At the LDA level, B substituting for Te in rock-salt GaTe in Fm-3m (1 in 16) (remark: doubtful: it includes the strain energy of another functional's geometry) shows a substitutional energy of 2.8 eV.

At the r2SCAN level, a Ta substitutional on W (next to 4 Mo and 4 W) in cubic MoW$_2$Nb in F-43m (1 in 16) shows a cell length a of 6.392 angstrom, a mean dopant–neighbour distance over the 8 closest atoms of 2.790 angstrom and a volumetric strain based on volume per atom of 0.396 %.

At the LDA level, a neutral vacancy on the Pt sublattice (site 3 of 4) in tetragonal CuPt$_7$Ca$_2$P$_3$ in I-4m2 (26-atom cell) shows a D(E) averaged from about 0.4 eV below to about 0.4 eV above E$_F$ of 0.424 states/eV per atom.

According to TASK, cubic RaPo in Fm-3m has an electron band mass of 0.39 m₀.

At the N12 level, tetragonal Nb$_2$Ti$_3$ZrSb$_2$ in I4mm shows an E$_{form}$ of -0.4 eV/atom.

At the r2SCAN level, a neutral vacancy on the La sublattice in hexagonal CrLa$_3$BeS$_7$ in P6$_3$ (24-atom cell, from the pure elements) (remark: not the ground state) shows a formation energy E$_f$ of 10.0 eV.

At the r2SCAN level, a Ga substitutional on Mn in orthorhombic MnCa$_2$Se$_3$ in Cmcm (1 in 6) shows a substitutional energy of 1.4 eV.

According to PBEsol, a neutral Al vacancy (site 1 of 3) in In4GaAl3P8 in Pm (32-atom cell, from the pure elements) (remark: doubtful) has a formation energy E$_f$ of 4.6 eV.

At the r2SCAN level, neutral H at an interstitial site in trigonal GaIrBaO$_6$ in P312 (27-atom cell, from the pure elements) shows a formation energy E$_f$ of -1.6 eV.

According to HSE06, chalcopyrite ZGP has an E$_{form}$ of -0.3 eV/atom. Experimentally, ZnGeP2 (I-42d) has a formation enthalpy of -96.7 kJ/mol.

According to rev-vdW-DF2, a neutral vacancy on the Y sublattice in tetragonal Ni$_4$YSb$_2$ in P4$_2$/mnm (28-atom cell, from the pure elements) (remark: doubtful: it includes the strain energy of another functional's geometry) has a formation energy E$_f$ of 2.4 eV.

According to vdW-DF2, a Si substitutional on Al in rhombohedral Al$_6$Ge$_5$ in R-3c (1 in 24) (remark: doubtful: it includes the strain energy of another functional's geometry) has a substitutional energy of 1.5 eV.